crystal; symmetry; case; functional; remark; substitution energy E_sub [eV]
ordered Hf0.75Zr0.25Se0.75Te1.25; P3m1; I_Te (site 1 of 5), 1 of 20 replaced; DFT (r2SCAN); doubtful: it includes the strain energy of another functional's geometry; -0.18
Y8C3NS4; R-3m; Cl_S (site 2 of 2), 1 of 8 replaced; MACE-MPA-0 (machine-learned potential); -; 0.51
wurtz-kesterite Li2ZnSnSe4; -; Te_Se (site 2 of 4), 1 of 16 replaced; hybrid DFT (HSE06); -; 0.60
Y3AsTe2; P-3m1; Zr substituting for Y (next to 3 As and 3 Te), 1 in 12; DFT (LDA); doubtful: it includes the strain energy of another functional's geometry; 1.45